First-principles data

## Li5Mn3F12 [P1], element: Li
r2SCAN+U results
energy above rivals once emptied of Li: 112 meV per atom

## FeMgLiF6 [P-42_1m, no. 113], element: Li
r2SCAN+U results
energy above rivals once emptied of Li: 129 meV per atom

## layered LiCrO2 [R-3m], element: Li
r2SCAN+U results
energy above rivals once emptied of Li: 241 meV per atom